{"compound": "Mg3PbO4", "space_group": "I4mm", "method": "rev-vdW-DF2", "mean electron effective mass [m_e]": 0.99}
{"compound": "MoW2Si6", "system": "(001)-oriented slab, film thickness ca. 10 Å, Miller indices {100} in the underlying tetragonal lattice, Nb substitution at the outermost W positions", "method": "LDA", "work function [eV]": 4.94}
{"compound": "YCl3", "space_group": "C2/m", "system": "sheet, 1 layer", "method": "PBE", "electron affinity [eV]": 3.35}
{"compound": "Li6VCl8", "space_group": "Fm-3m", "system": "neutral Li vacancy, 30-atom cell, from the pure elements", "method": "r²SCAN", "formation energy [eV]": 2.73}
{"compound": "GaInSc4Y2N8", "space_group": "Pm", "method": "PET-OMAD-S+D3(BJ) (machine-learned potential)", "shear modulus (Hill average) [GPa]": 116.3, "Young's modulus (Hill average) [GPa]": 291.2, "highest zone-centre vibration of the computed cell [cm⁻¹]": 651.4, "energy of mixing from YSc2InN4 and YSc2GaN4 in the R3m structure [meV/atom]": 8.743, "Poisson's ratio (Hill average)": 0.252, "longitudinal speed of sound in a polycrystal [km/s]": 7.737}
{"compound": "ScZr2C3", "space_group": "I4/mmm", "system": "(001) surface, 6.9 Å film", "method": "rev-vdW-DF2", "remark": "doubtful: it includes the strain energy of another functional's geometry", "surface energy [J/m2]": 1.88}
{"compound": "TiNb2MoN4", "space_group": "P-6m2", "system": "neutral N vacancy (next to 3 Mo and 3 Nb), 32-atom cell, from the pure elements", "method": "PBE", "formation energy [eV]": 2.53}
{"compound": "WTi", "space_group": "Cmmm", "method": "r²SCAN", "formation energy [eV/atom]": 0.01}
{"compound": "NbTaY2O8", "space_group": "C2", "system": "V_Y (q = 0) center (site 1 of 2), 24-atom simulation cell, with respect to the elemental phases", "method": "MACE-MPA-0 (machine-learned potential)", "formation energy [eV]": 12.69}
{"compound": "WC-type NbN", "space_group": "P-6m2", "system": "V_N (q = 0) center, 36-atom supercell", "method": "PBE", "density of states within about 0.4 eV of the Fermi level [states/eV per atom]": 0.233}
{"compound": "TaY3O7", "space_group": "Cmcm", "method": "r²SCAN", "density [g/cm³]": 6.445, "mean distance to the nearest neighbour [Å]": 2.088, "lattice constant a [Å]": 10.55, "lattice constant b [Å]": 7.314, "lattice constant c [Å]": 7.472, "mean distance from Y to its 4 nearest neighbours [Å]": 2.284}
{"compound": "MoVLi2O4", "space_group": "C2/m", "method": "LDA", "theoretical band gap [eV]": 0.00}